Simulation summary

* Cl6 Mn1 Sn1 Tl2(11-20) (space group No. 148), 11.1 Å thick: HSE06 (remark: not the ground state) ionization energy 6.5 eV
* Cd4 Hg1 S3 Se2 (space group No. 160): PET-MAD-S 1.6 (machine-learned potential) formation energy -0.7 eV per atom
* In1 Y4 Zn3 (space group No. 166), substitutional Al on the In site (Al_In), 1 of 4 replaced: r2SCAN density of states within about 0.4 eV of the Fermi level 0.693 states/eV per atom
* Ag1 N1 Ti2 Zr1 (space group No. 123), neutral Ti monovacancy (V_Ti), 30-atom host supercell: r2SCAN density of states within about 0.4 eV of the Fermi level 0.793 states/eV per atom
* C4 Sc2 Zr3(110) (space group No. 12), 12.5 Å thick: HSE06 calculated band gap 0.0 eV
* VSe2 (space group P-6m2), sheet, 2 layers: PBEsol+DMFT calculated band gap 0.0 eV
* Mn1 Na2 Se4 Zr1 (space group No. 10): HSE06 (remark: not the ground state) calculated widest gap near the Fermi level 0.666 eV, calculated gap between filled and empty levels 0.666 eV, largest spin moment on one atom 4.509 μB
* Co1 Si1 Ti1 (space group No. 189), substitutional Nb on the Ti site (Nb_Ti), 1 of 9 replaced: HSE06 (remark: doubtful: the average over energy may be far from the value at the Fermi level itself, and can even change the other way) density of states within about 0.4 eV of the Fermi level 0.330 states/eV per atom